First-principles data

crystal & space group & functional & result \\
\hline
titanite-type MnSi2O5 & - & r2SCAN+U & largest spin moment within a sphere 4.19 μB \\
SrSeBr & Cmce & r2SCAN+rVV10 & mean Bader charge (Sr) 1.55 e; mean Bader charge (Se) -0.75 e; mean Bader charge (Br) -0.80 e \\
monoclinic Rb2CuMnI6 & Cm, #8 & r2SCAN+U+rVV10 & nearest neighbours (Cu–I) 2.53 Å; nearest neighbours (Mn–I) 2.71 Å; nearest neighbours (Rb–I) 3.64 Å \\
C15H14CoN2O4 & P-1 & r2SCAN+rVV10 & electron mass within layers 2.4 m_e; electron density of states mass 5.1 m_e; effective density of conduction states at 300 K 2.9e+20 per cm³; distance to the next conduction band of its spin 0.01 eV; hole density of states mass 22 m_e; effective density of valence states at 300 K 2.6e+21 per cm³ \\
orthorhombic TaRu2 & Cmmm, #65 & r2SCAN meta-GGA & field gradient Vzz (Ta) 2.27 ×10²¹ V/m²; field gradient's asymmetry (Ta) 0.73; quadrupole coupling size (Ta) 174 MHz; highest NQR line (Ta) 35.2 MHz \\
monoclinic Y2Ir2Al3 & C2/m, #12 & r2SCAN meta-GGA & elastic constant (C11) 143 GPa; elastic constant (C12) 99.6 GPa; elastic constant (C13) 69.5 GPa; elastic constant (C22) 203 GPa; elastic constant (C23) 99.7 GPa; elastic constant (C33) 205 GPa \\
monoclinic NaAcCoO4 & P21/m, #11 & r2SCAN+U & electron mass (at 3° from a) 9.1 m_e \\
C10H11ClCuN4O & P-1 & r2SCAN+rVV10 & electrons per atom (filled shells, Cu 3d) 9.3; band centre from the valence band top (filled shells, Cu 3d) -2.27 eV; electrons per atom (filled shells, C 2p) 2.8; band centre from the valence band top (filled shells, C 2p) -5.15 eV; electrons per atom (filled shells, O 2p) 4.5; band centre from the valence band top (filled shells, O 2p) -5.30 eV \\
orthorhombic Ca3Cu2Sb3 & Cmcm, #63 & r2SCAN meta-GGA & electrons per atom (filled shells, Cu 3d) 9.8; band centre from the Fermi level (filled shells, Cu 3d) -3.18 eV; electrons per atom (filled shells, Sb 5s) 1.8; band centre from the Fermi level (filled shells, Sb 5s) -9.55 eV; electrons per atom (filled shells, Sb 5p) 4.5; band centre from the Fermi level (filled shells, Sb 5p) -2.73 eV \\
rhombohedral Ta2O3(SeO4)2 & R-3m, #166 & r2SCAN+rVV10 & shear modulus 44.9 GPa; Young's modulus 110 GPa; Poisson ratio 0.22; density 5.43 g/cm³; hydrostatic bulk modulus 51.1 GPa; universal anisotropy index 1.9 \\
Ti2Rh3 & I4/mmm & r2SCAN meta-GGA & shear modulus 49.8 GPa; Young's modulus 138 GPa; Poisson ratio 0.39; density 9.16 g/cm³; hydrostatic bulk modulus 204 GPa; universal anisotropy index 2.0 \\
tetragonal Bi3TiNbO9 & I4mm, #107 & r2SCAN shifted to the HSE06 gap & onset of direct absorption at 1 per μm 4.35 eV; calculated onset above band gap 1.36 eV; onset of direct absorption at 10 per μm 4.50 eV; direct absorption at 589 nm 0.00 per μm; efficiency of an ideal solar cell 0.5 μm thick by direct absorption 0.0 % \\